Simulation summary

At the optB88-vdW//r2SCAN+rVV10 level, the reaction SiMe3(NHSiMe3) → hmds* + H* (by N-H scission; SiMe3(NHSiMe3) = hexamethyldisilazane) on clean (0001) surface of ruthenium (1.01 nm² periodic slab model) (remark: r2SCAN+rVV10 missed its lab check on barriers) shows a barrier height measured from the adsorbed state of 1.26 eV and a ΔE‡ relative to the separated reactants of 0.38 eV.
At the RPBE//r2SCAN+rVV10 level, the reaction SiH4(g) → SiH3* + H* (dissociative adsorption) at the two atoms of the upper terrace's last dimer (bare Si and bare Si) on H-covered Si(001)-(2×1) with rebonded SB step edges, apart from the reacting sites (4.73 nm² simulation cell) (remark: r2SCAN+rVV10 missed its lab check on barriers) shows a ΔE‡ (from the adsorbed state) of 0.14 eV, a ΔE_TS with reactants at infinite separation as reference of 0.31 eV, an E_a,rev of 2.12 eV and an overall energy barrier (largest rise from any state to a later one) of 0.31 eV.
According to r2SCAN+rVV10, the reaction O-ZrCl3* + NH3 → O-ZrCl2(NH2)* + HCl (co-reactant's ligand exchange; following O-H* + ZrCl4 → O-ZrCl3* + HCl; the grafted Zr is bonded to one O and one OH of the surface) on α-cristobalite SiO2(101) with 4.9 Q3 silanols (single Si-OH) per nm² (1.63 nm² simulation cell) (remark: this method missed its lab check on barriers) has a ΔE‡ (from the adsorbed state) of 1.83 eV, a ΔE_TS with reactants at infinite separation as reference of 0.63 eV, a reverse barrier from the adsorbed products of 0.00 eV and an energetic span of the reaction path, desorption included (largest rise from any state to a later one) of 2.17 eV.
According to optB88-vdW//r2SCAN+rVV10, the reaction C6H11O* + H2O → C6H12O + OH* at a full inhibitor layer of 3-hexyne (bound by hexyne + H* → C6H11*; 2.8 per nm²) on Cu2O(100) with 5.6 bridging OH per nm² (a model of copper's native oxide) (1.43 nm² cell) (remark: r2SCAN+rVV10 missed its lab check on layers' densities and losses; the adsorbed and transition states count from slightly different forms of the surface; the reference surface relaxed to a lower form) has a barrier height measured from the adsorbed state of 0.91 eV.
According to ωB97M-V//r2SCAN+rVV10, the reaction N-H* + Si(nPr)(OMe)3 → N-Si(nPr)(OMe)2* + MeOH (Si(nPr)(OMe)3 = trimethoxy(propyl)silane) on amorphous Si3N4 film surface with NH2 and NH site densities of 4.3 and 4.3 nm⁻², respectively (1.16 nm² periodic slab model) (remark: r2SCAN+rVV10 missed its lab check on barriers; its edge-sharing tetrahedra may be unusually reactive; one patch of a glass that a learned potential made; the slab has a lower form) has a barrier height measured from the adsorbed state of 1.48 eV and a ΔE‡ relative to the separated reactants of 0.47 eV.
According to RPBE//r2SCAN+rVV10, the reaction GeCl4(g) → GeCl3* + Cl* (dissociative adsorption) at neighbouring atoms of two dimers in one row (bare Ge and bare Ge) on hydrogen-passivated (2×1) reconstruction of the silicon (001) surface, outside the reaction site (2.36 nm² simulation cell) (remark: r2SCAN+rVV10 missed its lab check on barriers; a lower path may exist) has a ΔE‡ (from the adsorbed state) of 0.39 eV, a ΔE_TS with reactants at infinite separation as reference of 0.61 eV, an E_a,rev of 2.31 eV and an overall energy barrier (largest rise from any state to a later one) of 0.61 eV.
At the HSE06-D3(BJ)//r2SCAN+rVV10 with a CCSD(T) cluster correction level, the etch step (*Ge)3GeH + H2O(g) → (*Ge)3Ge(OH) + H2(g) (H2O replacing H) on slab of Ge(111) whose top-layer atoms are each capped with one H (lateral cell size: 1.25 nm²) (remark: r2SCAN+rVV10 missed its lab check on barriers) shows a barrier height ΔE‡ above the adsorbed pre-reaction complex of 2.09 eV, a saddle-point energy relative to the separated-reactant asymptote of 1.99 eV, a reverse barrier from the adsorbed products of 1.98 eV and an overall reaction barrier, taken as the greatest climb from any state to a later one on the energy profile including desorption of 2.09 eV.
According to RPBE//r2SCAN+rVV10, the etch step (*F)2(*O)3AlF → the surface without it + AlF3(g) (AlF3 leaving; once the site has reacted with 3 HF) on clean α-Al2O3(0001) surface (in-plane supercell area: 1.37 nm2) (remark: not checked against measurements; it's only for a move to another site; the saddle may be that of another motion) has an energy barrier of 3.53 eV.